{"formula": "Au2InBi2", "sg": "P21/m", "case": "+1.6% biaxial strain in the (100) plane", "xc": "PBEsol", "strain along the (100) plane normal [%]": -1.906}